DFT results

Cu-Rh-Al compound CuRh5Al9 (space group R3), at 9 GPa by DFT-LDA => electronic density of states near the Fermi level (within about 0.4 eV) 0.415 states/eV per atom